{"compound": "MnSb2O4", "space_group": "Pbcn", "method": "r2SCAN+U", "formation enthalpy [eV/atom]": -1.63}
{"compound": "LaBiO2Te", "space_group": "I4mm", "method": "G0W0 with spin-orbit coupling", "calculated energy gap [eV]": 1.29}